Relaxed structures from a DFT study of AlHI adsorbed on Al-terminated NiAl(100)

They can include metastable forms and reference structures, such as a clean host or a free molecule. Learned potentials proposed many of the starting structures, and made any amorphous part.

A slab (Al49HINi36), relaxed in rev-vdW-DF2 with the first 48 atoms held:
87
Lattice="10.3862 0 0 -3.9947 9.5872 0 0 0 25" pbc="T T F"
Al 1.997 0.4 6
Al 5.992 1.198 6
Al -0.399 1.997 6
Al 3.595 2.796 6
Al 7.59 3.595 6
Al 1.198 4.394 6
Al 5.193 5.193 6
Al -1.198 5.992 6
Al 2.796 6.791 6
Al 6.791 7.59 6
Al 0.399 8.389 6
Al 4.394 9.188 6
Ni 0 0 7.44
Ni 3.995 0.799 7.44
Ni 7.989 1.598 7.44
Ni 1.598 2.397 7.44
Ni 5.593 3.196 7.44
Ni -0.799 3.995 7.44
Ni 3.196 4.794 7.44
Ni 7.19 5.593 7.44
Ni 0.799 6.392 7.44
Ni 4.794 7.19 7.44
Ni -1.598 7.989 7.44
Ni 2.397 8.788 7.44
Al 1.997 0.4 8.881
Al 5.992 1.198 8.881
Al -0.399 1.997 8.881
Al 3.595 2.796 8.881
Al 7.59 3.595 8.881
Al 1.198 4.394 8.881
Al 5.193 5.193 8.881
Al -1.198 5.992 8.881
Al 2.796 6.791 8.881
Al 6.791 7.59 8.881
Al 0.399 8.389 8.881
Al 4.394 9.188 8.881
Ni 0 0 10.321
Ni 3.995 0.799 10.321
Ni 7.989 1.598 10.321
Ni 1.598 2.397 10.321
Ni 5.593 3.196 10.321
Ni -0.799 3.995 10.321
Ni 3.196 4.794 10.321
Ni 7.19 5.593 10.321
Ni 0.799 6.392 10.321
Ni 4.794 7.19 10.321
Ni -1.598 7.989 10.321
Ni 2.397 8.788 10.321
Al 1.983 0.431 11.745
Al 5.988 1.181 11.769
Al -0.412 2.009 11.792
Al 3.587 2.784 11.763
Al 7.602 3.598 11.764
Al 1.203 4.379 11.784
Al 5.196 5.2 11.756
Al -1.19 5.985 11.761
Al 2.817 6.788 11.78
Al 6.766 7.594 11.768
Al 0.426 8.386 11.77
Al 4.382 9.188 11.792
Ni -1.606 8.035 13.092
Ni 3.971 0.761 13.231
Ni 5.596 3.188 13.19
Ni 3.249 4.757 13.218
Ni 7.208 5.611 13.18
Ni 0.795 6.388 13.199
Ni -3.978 9.578 13.245
Ni 7.926 1.626 13.253
Ni 1.583 2.39 13.322
Ni -0.793 4.031 13.329
Ni 4.811 7.191 13.318
Ni 2.394 8.754 13.33
Al 1.995 0.381 14.621
Al 5.94 1.195 14.614
Al -0.449 1.987 14.617
Al 3.629 2.777 14.599
Al 7.558 3.636 14.612
Al 1.238 4.423 14.629
Al 5.233 5.168 14.604
Al -1.212 6.066 14.637
Al 2.796 6.73 14.62
Al 4.415 9.218 14.625
Al 6.824 7.552 14.686
Al 0.385 8.334 14.688
H 2.082 0.075 16.289
Al -1.592 7.919 16.535
I -1.572 7.818 19.051

A slab (Al49HINi36), relaxed in rev-vdW-DF2 with the first 48 atoms held:
87
Lattice="10.3862 0 0 -3.9947 9.5872 0 0 0 25" pbc="T T F"
Al 1.997 0.4 6
Al 5.992 1.198 6
Al -0.399 1.997 6
Al 3.595 2.796 6
Al 7.59 3.595 6
Al 1.198 4.394 6
Al 5.193 5.193 6
Al -1.198 5.992 6
Al 2.796 6.791 6
Al 6.791 7.59 6
Al 0.399 8.389 6
Al 4.394 9.188 6
Ni 0 0 7.44
Ni 3.995 0.799 7.44
Ni 7.989 1.598 7.44
Ni 1.598 2.397 7.44
Ni 5.593 3.196 7.44
Ni -0.799 3.995 7.44
Ni 3.196 4.794 7.44
Ni 7.19 5.593 7.44
Ni 0.799 6.392 7.44
Ni 4.794 7.19 7.44
Ni -1.598 7.989 7.44
Ni 2.397 8.788 7.44
Al 1.997 0.4 8.881
Al 5.992 1.198 8.881
Al -0.399 1.997 8.881
Al 3.595 2.796 8.881
Al 7.59 3.595 8.881
Al 1.198 4.394 8.881
Al 5.193 5.193 8.881
Al -1.198 5.992 8.881
Al 2.796 6.791 8.881
Al 6.791 7.59 8.881
Al 0.399 8.389 8.881
Al 4.394 9.188 8.881
Ni 0 0 10.321
Ni 3.995 0.799 10.321
Ni 7.989 1.598 10.321
Ni 1.598 2.397 10.321
Ni 5.593 3.196 10.321
Ni -0.799 3.995 10.321
Ni 3.196 4.794 10.321
Ni 7.19 5.593 10.321
Ni 0.799 6.392 10.321
Ni 4.794 7.19 10.321
Ni -1.598 7.989 10.321
Ni 2.397 8.788 10.321
Al 7.585 3.599 11.748
Al 2 0.393 11.768
Al 5.979 1.188 11.76
Al -0.4 2.01 11.751
Al 3.591 2.793 11.769
Al 1.2 4.403 11.794
Al 5.199 5.187 11.766
Al -1.183 5.996 11.768
Al 2.794 6.788 11.782
Al 6.808 7.596 11.755
Al 0.397 8.388 11.779
Al 4.378 9.183 11.751
Ni 10.344 0.03 13.196
Ni 7.986 1.59 13.18
Ni 1.591 2.374 13.226
Ni 5.591 3.177 13.206
Ni -0.816 4.001 13.236
Ni 3.197 4.799 13.241
Ni 4.842 7.203 13.182
Ni 3.974 0.809 13.291
Ni 7.21 5.604 13.258
Ni 0.837 6.414 13.33
Ni -1.595 7.974 13.277
Ni 2.376 8.772 13.262
Al 1.942 0.395 14.604
Al 6.012 1.206 14.596
Al -0.427 2.006 14.598
Al 3.597 2.819 14.623
Al 7.575 3.561 14.571
Al 5.22 5.178 14.608
Al -1.212 5.961 14.62
Al 6.769 7.626 14.599
Al 0.386 8.437 14.65
Al 4.385 9.208 14.593
Al 1.206 4.319 14.681
Al 2.975 6.806 14.673
H 0.535 8.086 16.319
Al 1.098 6.356 16.382
I -1.507 5.96 17.374

A slab (Al49HINi36), relaxed in rev-vdW-DF2 with the first 48 atoms held:
87
Lattice="10.3862 0 0 -3.9947 9.5872 0 0 0 25" pbc="T T F"
Al 1.997 0.4 6
Al 5.992 1.198 6
Al -0.399 1.997 6
Al 3.595 2.796 6
Al 7.59 3.595 6
Al 1.198 4.394 6
Al 5.193 5.193 6
Al -1.198 5.992 6
Al 2.796 6.791 6
Al 6.791 7.59 6
Al 0.399 8.389 6
Al 4.394 9.188 6
Ni 0 0 7.44
Ni 3.995 0.799 7.44
Ni 7.989 1.598 7.44
Ni 1.598 2.397 7.44
Ni 5.593 3.196 7.44
Ni -0.799 3.995 7.44
Ni 3.196 4.794 7.44
Ni 7.19 5.593 7.44
Ni 0.799 6.392 7.44
Ni 4.794 7.19 7.44
Ni -1.598 7.989 7.44
Ni 2.397 8.788 7.44
Al 1.997 0.4 8.881
Al 5.992 1.198 8.881
Al -0.399 1.997 8.881
Al 3.595 2.796 8.881
Al 7.59 3.595 8.881
Al 1.198 4.394 8.881
Al 5.193 5.193 8.881
Al -1.198 5.992 8.881
Al 2.796 6.791 8.881
Al 6.791 7.59 8.881
Al 0.399 8.389 8.881
Al 4.394 9.188 8.881
Ni 0 0 10.321
Ni 3.995 0.799 10.321
Ni 7.989 1.598 10.321
Ni 1.598 2.397 10.321
Ni 5.593 3.196 10.321
Ni -0.799 3.995 10.321
Ni 3.196 4.794 10.321
Ni 7.19 5.593 10.321
Ni 0.799 6.392 10.321
Ni 4.794 7.19 10.321
Ni -1.598 7.989 10.321
Ni 2.397 8.788 10.321
Al 6.801 7.595 11.749
Al 4.386 9.182 11.747
Al 1.99 0.407 11.765
Al 5.982 1.184 11.751
Al -0.401 2.014 11.761
Al 3.587 2.803 11.768
Al 7.596 3.597 11.758
Al 1.202 4.399 11.781
Al 5.195 5.18 11.771
Al -1.182 5.998 11.769
Al 2.795 6.782 11.78
Al 0.397 8.379 11.789
Ni 10.347 0.028 13.201
Ni 3.973 0.808 13.228
Ni 7.971 1.575 13.185
Ni 5.611 3.15 13.206
Ni 4.837 7.189 13.184
Ni -1.609 7.998 13.246
Ni 2.385 8.768 13.216
Ni 1.593 2.391 13.276
Ni -0.803 4.022 13.274
Ni 3.191 4.806 13.285
Ni 7.213 5.603 13.257
Ni 0.844 6.382 13.337
Al 1.963 0.396 14.611
Al 5.997 1.165 14.606
Al -0.446 1.993 14.597
Al 3.629 2.795 14.604
Al 7.582 3.559 14.586
Al 1.21 4.344 14.649
Al 5.23 5.163 14.604
Al -1.225 6.022 14.623
Al 6.764 7.628 14.583
Al 4.382 9.2 14.598
Al 2.967 6.842 14.678
Al 0.381 8.459 14.684
H 1.192 4.726 16.317
Al 1.063 6.54 16.391
I -1.502 5.899 17.371

A slab (Al49HINi36), relaxed in rev-vdW-DF2 with the first 48 atoms held:
87
Lattice="10.3862 0 0 -3.9947 9.5872 0 0 0 25" pbc="T T F"
Al 1.997 0.4 6
Al 5.992 1.198 6
Al -0.399 1.997 6
Al 3.595 2.796 6
Al 7.59 3.595 6
Al 1.198 4.394 6
Al 5.193 5.193 6
Al -1.198 5.992 6
Al 2.796 6.791 6
Al 6.791 7.59 6
Al 0.399 8.389 6
Al 4.394 9.188 6
Ni 0 0 7.44
Ni 3.995 0.799 7.44
Ni 7.989 1.598 7.44
Ni 1.598 2.397 7.44
Ni 5.593 3.196 7.44
Ni -0.799 3.995 7.44
Ni 3.196 4.794 7.44
Ni 7.19 5.593 7.44
Ni 0.799 6.392 7.44
Ni 4.794 7.19 7.44
Ni -1.598 7.989 7.44
Ni 2.397 8.788 7.44
Al 1.997 0.4 8.881
Al 5.992 1.198 8.881
Al -0.399 1.997 8.881
Al 3.595 2.796 8.881
Al 7.59 3.595 8.881
Al 1.198 4.394 8.881
Al 5.193 5.193 8.881
Al -1.198 5.992 8.881
Al 2.796 6.791 8.881
Al 6.791 7.59 8.881
Al 0.399 8.389 8.881
Al 4.394 9.188 8.881
Ni 0 0 10.321
Ni 3.995 0.799 10.321
Ni 7.989 1.598 10.321
Ni 1.598 2.397 10.321
Ni 5.593 3.196 10.321
Ni -0.799 3.995 10.321
Ni 3.196 4.794 10.321
Ni 7.19 5.593 10.321
Ni 0.799 6.392 10.321
Ni 4.794 7.19 10.321
Ni -1.598 7.989 10.321
Ni 2.397 8.788 10.321
Al 1.995 0.423 11.795
Al 5.981 1.192 11.758
Al -0.37 2.005 11.76
Al 3.594 2.768 11.777
Al 7.592 3.608 11.758
Al 1.214 4.374 11.767
Al 5.219 5.205 11.777
Al -1.242 5.995 11.766
Al 2.821 6.785 11.767
Al 6.768 7.582 11.796
Al 0.379 8.428 11.766
Al 4.398 9.157 11.76
Ni 0.773 6.409 13.005
Ni 10.347 0.026 13.218
Ni 8.021 1.577 13.151
Ni 5.606 3.187 13.208
Ni -0.785 4.017 13.18
Ni 3.231 4.772 13.196
Ni -1.605 7.993 13.206
Ni 2.381 8.768 13.181
Ni 4 0.764 13.382
Ni 1.624 2.463 13.376
Ni 7.225 5.603 13.385
Ni 4.744 7.141 13.378
Al 1.952 0.378 14.623
Al 6.059 1.177 14.575
Al -0.416 2.032 14.597
Al 3.637 2.808 14.644
Al 7.637 3.541 14.575
Al 5.202 5.15 14.645
Al 6.794 7.641 14.625
Al 4.356 9.192 14.598
Al 1.176 4.497 14.673
Al -1.127 6.007 14.708
Al 2.691 6.774 14.672
Al 0.411 8.318 14.707
Al 0.803 6.391 16.529
I 4.454 3.968 17.047
H 0.828 6.368 18.128

A slab (Al49HINi36), relaxed in rev-vdW-DF2 with the first 48 atoms held:
87
Lattice="10.3862 0 0 -3.9947 9.5872 0 0 0 25" pbc="T T F"
Al 1.997 0.4 6
Al 5.992 1.198 6
Al -0.399 1.997 6
Al 3.595 2.796 6
Al 7.59 3.595 6
Al 1.198 4.394 6
Al 5.193 5.193 6
Al -1.198 5.992 6
Al 2.796 6.791 6
Al 6.791 7.59 6
Al 0.399 8.389 6
Al 4.394 9.188 6
Ni 0 0 7.44
Ni 3.995 0.799 7.44
Ni 7.989 1.598 7.44
Ni 1.598 2.397 7.44
Ni 5.593 3.196 7.44
Ni -0.799 3.995 7.44
Ni 3.196 4.794 7.44
Ni 7.19 5.593 7.44
Ni 0.799 6.392 7.44
Ni 4.794 7.19 7.44
Ni -1.598 7.989 7.44
Ni 2.397 8.788 7.44
Al 1.997 0.4 8.881
Al 5.992 1.198 8.881
Al -0.399 1.997 8.881
Al 3.595 2.796 8.881
Al 7.59 3.595 8.881
Al 1.198 4.394 8.881
Al 5.193 5.193 8.881
Al -1.198 5.992 8.881
Al 2.796 6.791 8.881
Al 6.791 7.59 8.881
Al 0.399 8.389 8.881
Al 4.394 9.188 8.881
Ni 0 0 10.321
Ni 3.995 0.799 10.321
Ni 7.989 1.598 10.321
Ni 1.598 2.397 10.321
Ni 5.593 3.196 10.321
Ni -0.799 3.995 10.321
Ni 3.196 4.794 10.321
Ni 7.19 5.593 10.321
Ni 0.799 6.392 10.321
Ni 4.794 7.19 10.321
Ni -1.598 7.989 10.321
Ni 2.397 8.788 10.321
Al 2.022 0.394 11.766
Al 5.969 1.191 11.795
Al -0.42 2.036 11.766
Al 3.6 2.766 11.761
Al 7.588 3.619 11.795
Al 1.188 4.387 11.758
Al 5.223 5.201 11.76
Al -1.199 5.964 11.777
Al 2.799 6.804 11.758
Al 6.805 7.569 11.766
Al 0.425 8.4 11.777
Al 4.35 9.191 11.766
Ni 10.361 0.017 13.005
Ni 3.227 4.773 13.15
Ni 7.983 1.602 13.207
Ni 1.582 2.375 13.182
Ni 5.553 3.222 13.225
Ni 0.813 6.382 13.207
Ni 4.807 7.213 13.182
Ni -1.565 7.968 13.192
Ni 3.943 0.75 13.377
Ni -0.793 3.96 13.381
Ni 7.215 5.659 13.375
Ni 2.431 8.797 13.382
Al 5.995 1.246 14.622
Al 3.556 2.8 14.598
Al 7.547 3.574 14.621
Al 1.266 4.373 14.576
Al 5.174 5.228 14.598
Al -1.157 6.002 14.642
Al 2.842 6.737 14.576
Al 0.406 8.346 14.642
Al 1.893 0.382 14.672
Al -0.388 1.926 14.709
Al 6.767 7.692 14.672
Al 4.465 9.204 14.709
Al -3.988 9.582 16.531
I -0.348 7.157 17.044
H -3.97 9.57 18.13
